First-principles data

β-Ga2O3 (C2/m), C on Ga's site by the study of a defect (r²SCAN, against HSE06's band edges) -> defect's formation energy in mid-gap, under the growth that favours it 1.01 eV